DFT results

formula  symmetry  case  method  result
BaV3NS4  Pmmn  -  HSE06  net spin moment 0.0 μB per atom
Zr5NbC5  C2/m  -  r2SCAN  formation enthalpy -0.9 eV atom⁻¹
GeIr$_{2}$O$_{7}$  P2$_{1}$/c, #14  -  r2SCAN+rVV10  largest site-resolved magnetic moment 0.69 Bohr magnetons; saturation magnetisation μ_0M_s 0.00 T; magnitude of the spin polarization at the Fermi level 0.00 %; FM stabilisation energy against the most favourable competing order -125 meV per magnetic atom
K4CuSb3  P21  -  HSE06  theoretical minimum direct energy gap 1.25 eV; theoretical band gap in the presence of spin-orbit coupling 1.17 eV
KCl4F5  I4/m  -  r2SCAN  theoretical density 2.17 g/cm³; crystal binding energy relative to isolated atoms 2.00 eV atom⁻¹
titanium ruthenium oxide (Ti$_{2}$RuO$_{6}$)  P2$_{1}$/c, #14  -  r2SCAN  theoretical density 5.17 g/cm³; energy relative to the most stable decomposition products 16 meV per atom; crystal binding energy relative to isolated atoms 6.23 eV atom⁻¹; N(E$_{F}$) 0.17 per eV per atom
NaBaAlWO6  P42/mmc  -  HSE06  theoretical E$_{g}$ 3.9 eV
NbSeF$_{2}$  Imma, #74  -  r2SCAN+rVV10  theoretical E$_{g}$ 0.7 eV
VAsO4  Pnma  -  r2SCAN+U  net spin moment 0.0 μB per atom
Sr$_{5}$Bi$_{6}$NiO$_{12}$Br$_{6}$  Amm2, #38  -  HSE06  theoretical E$_{g}$ 3.2 eV
LiSi$_{3}$BO$_{8}$  P-4, #81  -  r2SCAN  mean atomic volume 11 Å³ per atom
Cu2Zr6O13  P-1  no spin  r2SCAN  formation enthalpy -3.2 eV atom⁻¹
La$_{2}$GeTe$_{4}$  P-4m2, #115  -  r2SCAN+rVV10  mean atomic volume 31 Å³ per atom
intermetallic Fe$_{9}$Pd$_{9}$Pt$_{8}$  P4/m, #83  -  r2SCAN  theoretical density 13.54 g/cm³; energy relative to the most stable decomposition products 16 meV per atom; crystal binding energy relative to isolated atoms 5.02 eV atom⁻¹; N(E$_{F}$) 0.53 per eV per atom
Hf$_{5}$Nb$_{7}$TeS$_{5}$  P4mm, #99  -  r2SCAN  net spin moment 0.0 μB per atom
intermetallic WRu  Pnma, #62  no spin  r2SCAN  formation enthalpy 0.1 eV atom⁻¹